Simulation summary

NaLuSe2 [R-3m] by r²SCAN50 → cell volume per atom 24.5 Å3/atom
CuHfSn [P63mc] by PET-OMat-S (machine-learned potential) → E_f -0.26 eV atom⁻¹
VNi2Ga [P4/mmm] by AM05 → DOS within ~0.2 eV of EF 0.961 states/eV per atom, average Fermi velocity 3.103 10⁵ m/s
InGaAl2N4 [I-4] by DD-r²SCANH → calculated electronic band gap 3.80 eV